We ran r2SCAN, with a core hole on Cu₂WO₄ (P1̄) (element: W) and found that its average W 4f7/2 binding energy (core-hole method) is 34.22 eV and its range of W 4f7/2 core-level binding energies across sites is 0.07 eV.